{"formula": "HfZrO4", "sg": "P21", "case": "interstitial Ar, an ordered alloy", "xc": "r²SCAN", "Q_Bader(Ar), q = 0 [e]": -0.04}